Calculated properties

Calculations on tetragonal Mn2Al2PbSi [P4mm, #99] (spins alternating (100) planes) with LDA yield a density of 7.154 g/cm³ and a mean distance to the nearest neighbour of 2.453 Å.